Calculated properties

Substitutional Pt on the Zr site (PtZr) in baddeleyite (zirconia) (charge +1, spin 1/2, about C1 symmetry, nucleus: Zr with 7 O at 2.04 to 2.34 Å, 2.34 Å from the atom with the most spin) was studied in PBEsol on HSE06 geometries (remark: hardly checked against measurements for such a metal; the isotropic part is numerically unsure by about 3 MHz; the isotropic part lacks core polarization), where its isotropic component of the ⁹¹Zr hyperfine tensor equals 3.89 MHz.

SiH<sub>3</sub>Cl* → SiH<sub>2</sub>Cl* + H* on Cl-precovered Ni/Si-terminated NiSi(111) (6.9 Cl/nm²) (slab cell with a surface area of 1.16 nm²) was studied in RPBE//rev-vdW-DF2 (remark: the layer rearranges into a higher form than its reference, and a lower one may exist), where its reverse barrier height, E<sub>b</sub>,rev, from products at infinite separation on the surface equals 0.68 eV.

(Ta, Li) co-doped rutile TiO<sub>2</sub> with 3 Ta and 1 Li on Ti sites in 16 formula units (most stable configuration found, cell and ions fully relaxed, Cm symmetry, ideal rutile axes (a ≤ b)) was studied in PBEsol on r²SCAN+rVV10 geometries (remark: not checked against measurements; the rutile cell can't hold a distortion that may lower it), where its mean Li Born charge Z* parallel to a equals 1.29 e, its average Born dynamical charge of Li along b equals 1.29 e, its average dynamical effective charge of lithium in the c direction equals 1.36 e, its mean O Born charge Z* parallel to a equals -3.00 e, its average Born dynamical charge of O along b equals -3.00 e and its average dynamical effective charge of oxygen in the c direction equals -3.56 e.

Within HISS + one-dimensional multiphonon theory with HSE06 coupling, N on O's site in HfO2 (Pca21) (on the O site with 3 Hf neighbours at a mean 2.10 Å, net spin 1 μB at charge +2 and 0 μB at charge +1, in a metastable form at charge +2) (remark: other routes probably dominate; such values missed their lab check badly, and real capture can be far faster) is found to have a hole-capture cross section of the +1 charge state at 300 K, direct multiphonon process of 2.3e-19 cm².

Si–Sb bond cleavage in Si(OH)<sub>3</sub>–SbH<sub>2</sub> (cluster model of Sb-doped Si) by aqueous HF<sub>2</sub>⁻ (3 additional explicit water molecules, 1 M etchant, associative mechanism) was studied in LC-ωPBE-D3(BJ)/SMD//B3LYP-D4 (remark: this method missed its lab check), where its ΔG of the reactant complex vs. separated reactants (25 °C) equals 11.3 kJ/mol, its ΔG of TS1 for Si-F bond formation at 25 °C with respect to the separate reactants equals 57.6 kJ/mol, its relative free energy ΔG of the adduct IM1 at 25 °C (separated reactants taken as zero) equals 38.0 kJ/mol, its ΔG of the second intermediate vs. separated reactants (bond broken, new group bound to the center, 25 °C) equals 3.8 kJ/mol, its Gibbs free energy of TS3 (H transfer) relative to the separated reactants at 25 °C equals 16.6 kJ/mol and its Gibbs free energy change from the separated reactants to the product complex at 25 °C equals -75.1 kJ/mol.

Within detailed balance with unit sticking on rev-vdW-DF2, Ir(cod)Cp adsorbed on Ir(211) (cod: 1,5-cyclooctadiene) (remark: this method missed its lab check on binding energies; an adsorbate's ring lies on the surface, and has nearly left its metal) is found to have a common logarithm of the desorption rate coefficient k<sub>des</sub> in s⁻¹ at 200 °C of -23.0, a common logarithm of the desorption rate coefficient k<sub>des</sub> in s⁻¹ at 300 °C of -15.6 and a common logarithm of the desorption rate coefficient k<sub>des</sub> in s⁻¹ at 400 °C of -10.5.

Within PW6B95-D3(BJ)//ωB97X-D3(BJ), the product complex of the gas-phase ligand exchange Ni(acac)2 + Al(CH3)3 → Ni(acac)(CH3) + Al(acac)(CH3)2 (triplet; acac: acetylacetonate) (remark: not checked against measurements; a ground state's spin is unsure) is found to have a ΔH(298 K) relative to separated reactants of -128.6 kJ/mol.

Within DFT-PBEsol, the band of the antisymmetric C-H stretch of CH2 bonded to C and S (mixed with the antisymmetric C-H stretch of CH3 bonded to C; one mode per cell) at the reacting site after the step EtSH → SEt* + H* (EtSH dissociates at a bond to H) on bare Mo(110) surface (1.1 nm² per periodic cell) (remark: not checked against measurements; the product may have lower forms) is found to have a per-cell infrared absorption intensity for light polarized normal to the surface of 0.1 km/mol.